At the HSE06 ΔSCF level, an O atom (bonded to 1 Al at 1.77 Å and 3 Zr at 2.00 to 2.72 Å; 2.2 Å from the defect's centre; 0.3 Å into the amorphous ZrO2 from the interface) at an O vacancy (charge 0; 0.5 Å into the amorphous Al2O3 from the interface) in a stack of ZrO2 on Al2O3 (both amorphous) (remark: atoms' shifts narrowly missed their lab check; one small model of the interface) shows a core-level shift (CLS) of O 1s from its mean binding energy inside the pristine (defect-free) amorphous ZrO2 of 0.78 eV.